Calculated properties

Task: estimate the LDA on r²SCAN+rVV10 geometries result for an isolated slab with 6 metal-atom layers built from bulk ferroelectric Pca21 ZrO$_2$ in the (001) orientation (polar axis c, 1×2 cell, with 2 × (OH⁻ added on the positive face and H⁺ added on the negative face), doped with 2 In for Zr and 1 O vacancy per 53 Å² cell, dopants in the outermost cation layer at the polarization's negative face) (remark: not checked against measurements; sensitive to the arrangement of H).
Answer: doping-induced change in the vacuum level difference (positive polar surface minus negative polar surface) -0.14 eV

Q: What does RPBE//rev-vdW-DF2 give for H$_2$ adsorbed on Ir(111) with a precoverage of 7.8 NH nm⁻² (1.03 nm² cell) (remark: the same calculation in rev-vdW-DF2 missed its lab check on clean surfaces; the layer rearranges into a lower form than its reference)?
A: The energy of adsorption (negative = exothermic) is 0.00 eV and the ΔΔE_ads vs. clean surface (positive = weaker binding) is -0.02 eV.

Task: estimate the LAK on r²SCAN geometries result for a Ga atom (neighbours O at 1.78, 1.84 and 1.95 Å; nearest metal Zn at 2.56 Å; 1.5 Å from the defect) with the most spin in its sphere at an O vacancy with one H 3.7 Å away (charge 0; as H on metal; the missing O was bonded to 3 Ga; the metals nearest to the vacant site are Ga at 1.5 Å, Zn at 2.1 Å, Ga at 2.6 Å, Ga at 3.1 Å and In at 4.0 Å) in amorphous multicomponent oxide with In, Ga and Zn cations in a mole ratio of 1:4:1 (remark: a learned potential made the glass; this form is never the stable one in HSE06).
Answer: site-projected s spin magnetisation (PAW sphere) 0.066 electrons, p contribution to the atom's net spin in its projector augmented-wave (PAW) sphere 0.098 electrons and l = 2 spin population in the atom's PAW augmentation sphere 0.018 electrons

Task: estimate the r²SCAN+rVV10 result for a 5-atom Fe nanocluster on a bare rutile TiO$_2$(110) support (lowest form found, unreacted with the surface) (remark: this method missed its lab check; depends on the slab's thickness).
Answer: per-atom dissociation energy of the supported cluster into isolated adatoms 0.59 eV, E_(N−1) + E$_1$ − E$_N$ (adsorbed clusters and isolated adatom) 0.98 eV, ΔE per atom relative to bulk metal 1.47 eV, cluster binding energy per atom with respect to atoms in vacuum (> 0 if bound) 3.42 eV and E$_{frag}$ (3 + 2 atoms, fragments adsorbed) 1.18 eV

Task: estimate the HSE06 on r²SCAN geometries result for an In atom (bonded to 6 O; 3.64 Å from the defect) at an O vacancy holding one H (charge +1; as H on metal; the missing O was bonded to 2 In and 2 Zn; nearest metals Zn at 1.9 Å, In at 2.1 Å, Zn at 2.6 Å, In at 3.0 Å and In at 3.6 Å) in amorphous ternary oxide containing indium and zinc in a mole ratio of 1 to 1 (remark: such values missed their lab check, which had only other elements; a learned potential made the glass).
Answer: ¹¹⁵In C_Q 61 MHz

Task: estimate the hybrid DFT (HSE06) result for a Co-for-Si substitution in sinoite (disilicon dinitride oxide) (net spin 6 μB at charge +1 and 5 μB at charge 0) (remark: such values missed their lab check).
Answer: ħω_eff, charge state q = +1, along the +1/0 configuration coordinate 38 meV, lattice relaxation energy in charge state 0, starting from the relaxed structure of charge state +1 0.78 eV, S (q = 0, from the q = +1 geometry) 14, ħω_eff, charge state q = 0, along the +1/0 configuration coordinate 45 meV and luminescence band width at 0 K for capture of an electron by the defect with charge +1 0.56 eV

Q: What does r²SCAN+rVV10//rev-vdW-DF2 give for the reaction W((CH3)3CN)2(N(CH3)2)2(g) + 2 AlH3(N(CH3)3)(g) → W(s) + 2 AlH3(g) + 6 CH3NCH2(g) + 3 C2H6(g) (remark: this method missed its lab check, putting depositions too far uphill)?
A: The ΔE$_{elec}$ of reaction is 8.99 eV, the thermodynamic driving force as ΔG of reaction at 200 °C, each gas at 1 bar is 2.02 eV, the thermodynamic driving force as ΔG of reaction at 300 °C, each gas at 1 bar is 0.74 eV and the thermodynamic driving force as ΔG of reaction at 400 °C, each gas at 1 bar is -0.53 eV.

Task: estimate the rev-vdW-DF2 result for subsurface nitrogen occupying an interstitial position in Cu(100) (the most weakly bound atom of an adsorbed layer of 5.1 N atoms/nm² (3 per cell), with the others left on the surface, most stable site 2.15 to 4.3 Å deep).
Answer: Δr$_{max}$ of the host atoms (due to all N in the cell) 0.46 Å and host-lattice strain energy per cell due to all N atoms 0.82 eV

Task: estimate the DD-r²SCAN + one-dimensional multiphonon theory with HSE06 coupling result for a vacancy–Si defect pair ($\mathrm{V_{N}}$–$\mathrm{Si_{Al}}$) in wurtzite aluminium nitride (P6$_3$mc) (net spin 0 μB at charge 0 and 1 μB at charge -1) (remark: a lower electronic state was found; from an extrapolated curve; other routes probably dominate; such values missed their lab check badly, and real capture can be far faster).
Answer: direct non-radiative multiphonon capture cross-section for electrons at 300 K, defect initially in charge state 0 4.7e-18 cm²

Task: estimate the ωB97X-D3(BJ) result for the product complex of the gas-phase protolysis Ir(CH2CHCHCH2)Cp + HI → Ir(CH2CHCHCH2)I + CpH (singlet).
Answer: r_Ir–C (bond cleaved in the reaction) 2.14 Å, bond order (Mayer) of the Ir–C bond broken on going from reactants to products 2.29, r_H–I (bond cleaved in the reaction) 2.82 Å, bond order (Mayer) of the H–I bond broken on going from reactants to products 0.00, r_Ir–I (bond formed during the reaction) 2.66 Å and MBO of the Ir–I bond that forms in the reaction 0.76

Task: estimate the HSE06 on r²SCAN geometries result for Ga on Si's site at the perfect 60° dislocation in Si (Fd-3m) (Burgers vector 1/2⟨110⟩, line along ⟨110⟩, glide plane (111), core structure: glide set, with a 5/7 ring and its core atoms paired along the line, one defect per 15.4 Å of line) (remark: the same calculation in r2SCAN missed its lab check).
Answer: defect–dislocation interaction energy, attraction counted as positive, Fermi energy 0.23 eV above the valence band edge 0.66 eV and defect–dislocation interaction energy, attraction counted as positive, Fermi energy 0.73 eV above the valence band edge 0.66 eV

Q: What does hybrid DFT (HSE06) give for an Al interstitial defect in C-type scandium sesquioxide (in the lowest form on its migration path) (remark: a rival form or path lies close; not checked against measurements)?
A: The lowest of the three principal elastic dipole components, charge +3, Fermi level pinned to the VBM (positive = lattice dilation) is 16.8 eV, the middle eigenvalue of the elastic dipole tensor, charge state +3, E$_F$ at the valence band maximum (positive for lattice expansion) is 17.9 eV and the largest principal value of the elastic dipole tensor in charge state +3 with the Fermi level at the VBM (positive for lattice expansion) is 21.1 eV.

Task: estimate the RPBE//r²SCAN+rVV10 result for the reaction I* + H* → HI(g) (recombinative desorption) at two bonded surface atoms (Si-I and Ge-H) on (110)-oriented Si with an otherwise H-saturated surface (1.25 nm² cell) (remark: r2SCAN+rVV10 missed its lab check on barriers; the saddle may be that of another motion).
Answer: activation energy 1.91 eV, reverse barrier from the adsorbed products 0.02 eV and overall energy barrier including desorption (largest rise from any state to a subsequent one) 1.91 eV

Task: estimate the r²SCAN with semicore states result for an O atom (bonded to 3 In at 2.04 to 2.09 Å) in amorphous In-Ga oxide (In:Ga = 3:1) (defect-free, quenched sample 6) (remark: such values missed their lab check; a learned potential made the glass).
Answer: C_Q(¹⁷O) 4.34 MHz

Q: What does r²SCAN+rVV10 give for a gain peak (mostly the bend of OH bonded to Hf and Si) in the infrared difference spectrum (after less before, reacting groups only, field normal to the surface, 20 cm-1 line width) of the step O-HfI3* + H2O → O-HfI2(OH)* + HI (earlier: HfI4 binds at O-H and loses I as HI) on Q³ α-cristobalite SiO$_2$(101) surface (4.9 SiOH nm⁻²) (1.6 nm² cell) (remark: such values missed their lab check in r2SCAN+rVV10; the product may have lower forms)?
A: The band position (harmonic approximation) is 1172 1/cm.

Task: estimate the rev-vdW-DF2 + harmonic transition-state theory result for outward diffusion of H at the ferromagnetic Ni(100) surface (1.8 H atoms/nm², from its most stable site 2.15 to 4.3 Å deep to that up to 2.15 Å deep, no tunneling) (remark: this method missed its lab check).
Answer: decimal logarithm of the rate constant k in reciprocal seconds at 200 °C 7.6, decimal logarithm of the rate constant k in reciprocal seconds at 300 °C 8.5 and decimal logarithm of the rate constant k in reciprocal seconds at 400 °C 9.2